triclinic Si7PH7 (space group No. 1); r2SCAN+rVV10; formation enthalpy: 0.0 eV/atom
Cs2LiNbO4 (space group Cmc21); r²SCAN; formation enthalpy: -2.5 eV/atom
rhombohedral Ba3Si2O4Te3 (space group No. 160); r²SCAN; formation enthalpy: -2.4 eV/atom
cubic palladium hydride PdH2 (space group No. 225); r²SCAN; formation enthalpy: 0.1 eV/atom
ilmenite-type SnMgO3 (space group No. 148); r²SCAN; formation enthalpy: -2.3 eV/atom
orthorhombic thulium ruthenium germanide TmRuGe (space group No. 62); r²SCAN; formation enthalpy: -0.8 eV/atom
tetragonal yttrium platinum silicide YPtSi3 (space group No. 107); GGA-PBEsol; formation enthalpy: -0.8 eV/atom
orthorhombic lanthanum copper phosphide LaCu5P3 (space group No. 63); r²SCAN; formation enthalpy: -0.5 eV/atom
tetragonal CoMg6Ge2H6 (space group No. 139); r²SCAN; formation enthalpy: -0.3 eV/atom
hexagonal CaB2C6 (space group No. 191); r2SCAN+rVV10; formation enthalpy: -0.2 eV/atom
InSeF (space group C2/m); r2SCAN+rVV10; formation enthalpy: -1.6 eV/atom
tetragonal Sc2Ge2O7 (space group No. 122); r²SCAN; formation enthalpy: -2.8 eV/atom
LiSn3 (space group Pm-3m); r²SCAN; formation enthalpy: -0.1 eV/atom
rhombohedral TlSbS2 (space group No. 166); optB86b-vdW; formation enthalpy: -0.4 eV/atom
orthorhombic CdSeO3 (space group No. 62); r²SCAN; formation enthalpy: -1.1 eV/atom [measured: CdSeO3 (phase not stated): formation enthalpy = -137.5 kcal/mol (298 K)]
tetragonal Li2MoOsAl4 intermetallic (space group No. 123); r²SCAN; formation enthalpy: -0.2 eV/atom
tetragonal HfBa2Te2Se2 (space group No. 139); r2SCAN+rVV10; formation enthalpy: -1.9 eV/atom
MgAl2S4 (space group C2/m); r2SCAN+rVV10; formation enthalpy: -1.4 eV/atom
tetragonal cesium copper magnesium sulfide CsCuMgS2 (space group No. 119); r2SCAN+rVV10; formation enthalpy: -1.2 eV/atom
orthorhombic TaBi2O5F (space group No. 29); r²SCAN; formation enthalpy: -2.3 eV/atom
trigonal thorium tungsten oxide ThW2O8 (space group No. 164); r²SCAN; formation enthalpy: -2.8 eV/atom [measured: ThW2O8 (phase not stated): formation enthalpy = -710.8 kcal/mol, or -2.802 eV/atom]
tetragonal sodium iridium silicide NaIr2Si2 (space group No. 139); GGA-PBEsol; formation enthalpy: -0.6 eV/atom
cubic cesium thallium yttrium chloride Cs2TlYCl6 (space group No. 225); r2SCAN+rVV10; formation enthalpy: -2.3 eV/atom
tetragonal lanthanum cadmium selenide La2CdSe4 (space group No. 122); r2SCAN+rVV10; formation enthalpy: -1.8 eV/atom
orthorhombic mercury oxide Hg4O (space group No. 51); r2SCAN+rVV10; formation enthalpy: -0.1 eV/atom
rhombohedral mercury hafnium chloride Hg3HfCl6 (space group No. 148); HSE06+D3; formation enthalpy: -1.3 eV/atom
orthorhombic FeNiOF3 (space group No. 38); r2SCAN+U; formation enthalpy: -2.2 eV/atom
LaZnIn3 (space group I4mm); r²SCAN; formation enthalpy: -0.5 eV/atom
orthorhombic NaZnMoO5H (space group No. 19); r2SCAN+rVV10; formation enthalpy: -1.9 eV/atom
trigonal Pd2Li4HF (space group No. 164); r²SCAN; formation enthalpy: -1.1 eV/atom
hexagonal zinc platinum oxide Zn2Pt3O8 (space group No. 186); r²SCAN; formation enthalpy: -0.9 eV/atom
tetragonal strontium palladium phosphide SrPd2P4 (space group No. 139); r²SCAN; formation enthalpy: -0.7 eV/atom